Calculated properties

* AlGa3N4 (P-43m, #215), lattice fixed to that of Sc3AlN4: DFT-PBEsol harmonic average of the effective mass of holes over crystal directions 0.296 mₑ
* Li2CaTa2O7 (I4/mmm, #139): LAK harmonic average of the effective mass of holes over crystal directions 1.635 mₑ
* Ge5Si11 (Pm, #6), (001) in-plane biaxial strain of +1%: PBE+rVV10L harmonic average of the effective mass of holes over crystal directions 0.183 mₑ
* GeS, nanosheet: GLLB-SC harmonic average of the effective mass of holes over crystal directions 0.217 mₑ